{"formula": "(100) Nb3Al2N surface", "sg": "P4132", "xc": "DFT-r2SCAN", "work function Φ [eV]": 3.83}